Simulation summary

The reaction Ru(tmm)(CO)3 → Ru(tmm)(CO)2* + CO (Ru(tmm)(CO)3 = tricarbonyl(trimethylenemethane)ruthenium) at a full inhibitor layer of (3-aminopropyl)triethoxysilane (bound by APTES + H* → SiC7H18NO2* + C2H6O; 1.4 per nm²), less one molecule per cell, on amorphous SiO$_2$ with 4.1 OH per 100 Å² of surface (1.45 nm² supercell) was studied in optB88-vdW//r2SCAN+rVV10 (remark: not checked against measurements; one patch of a glass that a learned potential made; the slab has a lower form), where its transition-state energy (relative to the separated reactants) equals 0.74 eV, its activation barrier (from the adsorbed state) equals 1.73 eV, its shift of the transition-state energy by the inhibitor (inhibited less uninhibited surface, each at its best site) equals 0.04 eV, its reaction energy (from the separated reactants to the adsorbed products) equals 0.48 eV and its reaction energy (from the separated reactants to the separated products) equals 0.90 eV.

Within optB88-vdW//r2SCAN+rVV10, the reaction HfCp(NMe2)3 → Hf(C5H5)(NMe2)2* + NMe2* (HfCp(NMe2)3 = (cyclopentadienyl)tris(dimethylamido)hafnium) at a full inhibitor layer of 1,2,4-triazole (bound by triazole → C2H2N3* + ½ H2; 5.4 per nm²) on bare Cu(111) (1.48 nm² cell) (remark: not checked against measurements; a lower path may exist; an unconfirmed saddle; the inhibitors move aside, over an unknown barrier) is found to have a transition-state energy (relative to the separated reactants) of 0.82 eV, an activation barrier (from the adsorbed state) of 2.38 eV and a shift of the transition-state energy by the inhibitor (inhibited less uninhibited surface, each at its best site) of 1.22 eV.